Simulation summary

Crystal & Symmetry & System & Functional & Remark & Surface formation energy [J m⁻²] \\
\hline
ZrTa4Mn5 & R-3m, No. 166 & (11-20)-oriented surface, non-spin-polarized & r²SCAN & - & 3.10 \\
SrSnN2 & R-3m, No. 166 & (10-14)-oriented surface & r²SCAN & - & 0.67 \\
TiMn8Ir5 & Cmmm, No. 65 & (010)-oriented surface & r²SCAN & - & 2.38 \\
NaBaTaReO6 & P63mc & (10-10) surface & r²SCAN & perhaps lowered by a distortion & 1.24 \\